Computed values

Within DFT (r2SCAN), Al6P5As (C2) is found to have a polycrystalline transverse sound velocity of 4.414 km/s and a θD from elastic constants of 530.0 K.
Within DFT (PBEsol), an Er substitutional on Mo in scheelite-type MoSrO4 (I41/a) (1-in-4 replacement) (remark: doubtful) is found to have a substitution energy of 4.44 eV.
A Mo substitutional on Ti (6-fold site) in NiTi2 (Fd-3m) (1-in-16 replacement) was studied in rVV10 (remark: doubtful: it includes the strain energy of another functional's geometry), where its substitution energy equals 0.56 eV.
a (110)-oriented Ga5Mg surface (C2/m) (slab thickness = 11.0 Å) was studied in hybrid DFT (HSE06) (remark: doubtful: it includes the strain energy of another functional's geometry), where its specific surface energy equals 0.56 J/m².
Within DFT (PBEsol), Co8Si (I4/mmm) (remark: without LO-TO splitting) is found to have a highest Γ-point phonon frequency of 306 cm-1.
Within PBEsol+DMFT, AlNi2Pt6 (C2/m) is found to have a maximum dynamically screened moment of a d shell in the paramagnetic state of 0.400 μB, a largest instantaneous d-shell moment m_inst of 1.052 μB and a m*/m_band of 1.585.
Within hybrid DFT (HSE06), a (010)-oriented Sc3SiSe2 surface (C2/c) (slab thickness = 5.7 Å) is found to have a work function φ of 3.85 eV.
Within hybrid DFT (HSE06), YNa2KBr3Cl3 (P1) is found to have a theoretical E_gap of 6.00 eV.
Within optB88-vdW, a Sc substitutional on Mo in ordered W0.5Mo0.5STe (P21/m) (1-in-4 replacement) is found to have a density of states within about 0.4 eV of the Fermi energy of 0.388 states/eV per atom.
Within DFT (PBEsol), a (11-20)-oriented Pd5Pt surface (P-6m2) (slab thickness = 8.2 Å) is found to have a theoretical E_gap of 0.00 eV.
A Rh substitutional on Ti in CsCl-type CoTi (1-in-16 replacement) was studied in N12, where its density of states within about 0.4 eV of the Fermi energy equals 1.186 states/eV per atom, its DOS spin polarization near EF equals 4.79 %, its net spin magnetisation per cell equals 9.518 μB and its maximum local spin moment equals 0.848 μB.
a (11-20)-oriented Ni2Co3Rh surface (P3m1) (slab thickness = 7.6 Å) was studied in hybrid DFT (HSE06) (remark: doubtful: the run may have ended in a false, metastable or unconverged electronic or spin state), where its net spin moment equals 1.41 μB per atom.